Computed values

Q: What does r2SCAN meta-GGA give for the (11-20) surface of V3WAl2C2 in P3m1 (5.8 Å film)?
A: The work function Φ is 4.0 eV.

Q: What does HSE06+D3 give for a 2D sheet of trigonal Pt₂Se₆Sn in P-31m (2 layers)?
A: The computed VBM–CBM gap is 2.0 eV.

Q: What does BLYP give for orthorhombic C₂TaZr in Pmmn?
A: The density of electronic states g(E) within roughly 0.2 eV on either side of the Fermi level is 0.284 states/eV per atom.

Q: What does r2SCAN+SOC give for the (010) facet of orthorhombic Au₄Pd₃ in Immm (5.9 Å film)?
A: The density of electronic states g(E) within roughly 0.2 eV on either side of the Fermi level is 0.694 states/eV per atom.